DFT results

Within r²SCAN, Be6P3N [Ia-3] is found to have a volume of 11.4 Å³ per atom. Within r²SCAN, Y2Sr2O5 [P2_1/m, monoclinic] is found to have a volume of 15.5 Å³ per atom. Within r²SCAN, Ba2SmMgN3 [Cm] is found to have a volume of 21.2 Å³ per atom. Within r2SCAN+rVV10, Sc2VTe5 [R-3m] is found to have a volume of 29.2 Å³ per atom. WMg2Se4 [P3m1, trigonal] was studied in r2SCAN+rVV10, where its volume equals 21.0 Å³ per atom. BeZn4O5 [Pna2_1, orthorhombic] was studied in r²SCAN, where its volume equals 10.6 Å³ per atom. Within r²SCAN, CuRuFeMnTi2 [P4/nmm, tetragonal] is found to have a volume of 13.5 Å³ per atom. Within r²SCAN, Ga12Co3Mn [Amm2, orthorhombic] is found to have a volume of 15.6 Å³ per atom.